Computed values

Task: estimate the r²SCAN result for CdHgSeTe (P3m1, No. 156).
Answer: ΔHf -0.42 eV/atom